DFT results

When GeH4 on the AlN(0001) surface with 3/4 ML NH2 and 1/4 ML NH3 on the top Al atoms (molecular adsorption, coverage 1.00 nm⁻²) is calculated with r2SCAN+rVV10 (remark: the slab has an unscreened polarization field), the surface distortion energy is 0.00 eV, the adsorbate preparation energy is 0.00 eV, the E_int between the deformed adsorbate and surface is -0.22 eV, the nonlocal dispersion component of E_ads is -0.13 eV, the ZPE change on adsorption is 0.03 eV and the highest harmonic vibrational frequency of the adsorbate is 2169 cm^-1.